DFT results

Zr$_{6}$Hf$_{2}$N (02$\bar{2}$1) [P$\bar{3}$m1] by r2SCAN → surface energy 1.88 J m-2